{"formula": "cubic BAs", "sg": "F-43m", "case": "Mg on B's site", "xc": "r2SCAN", "remark": "this charge state isn't settled", "Mg local moment for q = 0 (PAW sphere) [Bohr magnetons]": 0.03}
{"formula": "sinoite (Si2ON2)", "case": "Mg at the Si position (MgSi)", "xc": "r2SCAN", "remark": "the spin is unsure; this charge state isn't settled", "Mg local moment for q = 0 (PAW sphere) [Bohr magnetons]": -0.01}